With r2SCAN, we obtain for Cr3Si-type Ta3Si a magnetic moment per atom of 0.00 μ_B/atom.
With r2SCAN+rVV10, we obtain for AgTe2 (P2_1/c, #14) a magnetic moment per atom of 0.00 μ_B/atom.
Calculations on CdSn4Te5 (P3m1, #156) with r2SCAN+rVV10 yield a magnetic moment per atom of 0.00 μ_B/atom.
With r2SCAN+rVV10, we obtain for Cs2Hf2O5 (C2/m, #12) a magnetic moment per atom of 0.00 μ_B/atom.